Calculated properties

[rev-vdW-DF2] CuAl2GeO5 (P3m1, no. 156) (remark: doubtful: the cells may be in different spin or electronic states, so their differences needn't come from the stated change): density of states within about 0.2 eV of the Fermi level = 0.430 states/eV per atom
[SevenNet-l3i5+D3(BJ) (machine-learned potential)] PICl6 (P-42_1m, no. 113): formation energy = -0.69 eV/atom
[TM] Pt4Fe2MoCu (P4/mmm, no. 123), +0.75% biaxial strain in the (001) plane: net magnetic moment = 0.87 μB/atom
[GGA-PBEsol] SnCd3SeTe3 (R3m, no. 160), on the lattice of Mg3SnSeTe3: calculated band gap = 0.00 eV
[PET-OMat-S (machine-learned potential)] In3Al5Cu4Cr2 (C2, no. 5): shear modulus (Hill average) = 29.24 GPa, Young's modulus (Hill average) = 78.69 GPa, Poisson's ratio (Hill average) = 0.345, longitudinal speed of sound in a polycrystal = 4.588 km/s, transverse speed of sound in a polycrystal = 2.229 km/s, elastic Debye temperature = 290.7 K
[HSE06 hybrid DFT] BiLaBa2O6 (C2/m, no. 12): calculated band gap = 3.43 eV; vs observed: optical gap = 1.77 eV (monoclinic double perovskite, powder, diffuse reflectance)
[r2SCAN meta-GGA] Pd11Zr9 (I4/m, no. 87): density of states within about 0.4 eV of the Fermi level = 0.777 states/eV per atom
[r²SCAN+D3(BJ)-ATM] C4H10N4S2 (P21/c): volume = 9.8 Å³/atom